Calculated properties

Formula; Space group; Case; Method; Maximum atomic displacement in the host lattice [Å]
Rh2Ba; Fd-3m; neutral C interstitial defect, 24-atom supercell; DFT-r2SCAN; 0.205
CrCaF4; I4/mcm; neutral F vacancy, 24-atom supercell; DFT-r2SCAN; 0.130
MgGaInO4; R3m; neutral Mg self-interstitial, 28-atom supercell; DFT-PBEsol; 0.922
Mg2TiSiO6; Cm; neutral O vacancy (next to 1 Si), 30-atom cell; DFT-PBE; 0.308